tetragonal YSc4In15 (space group P4/mmm) by r2SCAN meta-GGA => product of resistivity and electron mean free path along the least favourable axis 12.8 ×10⁻¹⁶ Ω m²
WMo3Te6Se2 (space group P3m1) by r2SCAN+rVV10 => formation enthalpy -0.3 eV per atom
YMg2Si2 (space group I4/mmm) by r2SCAN meta-GGA => Drude plasma frequency 4.83 eV, r.m.s. Fermi speed 6.88 ×10⁵ m/s, ρλ 15.4 ×10⁻¹⁶ Ω m², ωp,min 4.15 eV, maximum plasma frequency 5.97 eV, product of bulk resistivity and mean free path (ρ0λ) along the optimal axis 10.6 ×10⁻¹⁶ Ω m²
TmYO2(CN2) (space group P3m1) by HSE06 hybrid DFT (remark: 4f levels left out) => calculated bandgap energy 5.2 eV
monoclinic KNdSiS4 (space group P21) by r2SCAN+rVV10 (remark: 4f levels left out) => calculated dE_g^dir/d ln V 2.39 eV, bulk modulus B 26.7 GPa
tetragonal CuMnFeS4 (space group P4122) by r2SCAN meta-GGA => Drude plasma frequency 0.32 eV, r.m.s. Fermi speed 1.28 ×10⁵ m/s, ρλ 677 ×10⁻¹⁶ Ω m², ωp,min 0.28 eV, maximum plasma frequency 0.33 eV, product of bulk resistivity and mean free path (ρ0λ) along the optimal axis 625 ×10⁻¹⁶ Ω m²
Ag6SiF12 (space group R-3) by r2SCAN meta-GGA => mean Ag Bader volume 18.5 Å³, mean Si Bader volume 2.4 Å³, mean F Bader volume 13.3 Å³
TaRu3Ga2 (space group P4/mmm) by r2SCAN meta-GGA => density of states at the Fermi level with spin-orbit coupling 0.29 per eV per atom